| Crystal | Symmetry | System | Method | Remark | Result |
|---|---|---|---|---|---|
| dinickel silicide (Ni2Si) | Pnma, no. 62 | Mg interstitial | r²SCAN | not checked against measurements; the whole cell distorts, so it may depend on the cell's size; it pushes an atom of Ni off its site | heat of solution of Mg from bulk magnesium 3.87 eV |
| gaseous CoCp(C2Me2) | - | name: (2-butyne)(cyclopentadienyl)cobalt | binary-encounter-Bethe (BEB) theory on G0W0 levels//ωB97X-D3(BJ) | not checked against measurements; a ground state's spin is unsure | Maxwellian-averaged ionization rate coefficient at an electron temperature of 2 eV 1.2e-15 m³/s; Maxwellian-averaged ionization rate coefficient at an electron temperature of 3 eV 7.6e-15 m³/s; Maxwellian-averaged ionization rate coefficient at an electron temperature of 5 eV 4.1e-14 m³/s; Maxwellian-averaged ionization rate coefficient at an electron temperature of 10 eV 1.9e-13 m³/s |
| beta-silicon nitride | - | Rh interstitial, charge 0, spin 1/2, about C1 symmetry, nucleus: N with 3 Si at 1.74 to 1.76 Å and 1 Rh at 2.43 Å, 2.43 Å from the atom with the most spin | HSE | - | p contribution to the site's PAW-sphere spin magnetisation 0.009 electrons |
| dissociation of [La(C2HO4)(H2O)7]²⁺ into [La(C2O4)(H2O)6]⁺, H2O and H⁺ in water | - | ligand, in any protonation state: oxalate | PBE0-D3(BJ)/SMD//B3LYP-D4 with 12 explicit outer waters | the same calculation in ωB97M-V/SMD missed its lab check; the method's mean absolute error on like measurements is 2.2 log units | −log₁₀ K_a (T = 25 °C) -2.3 |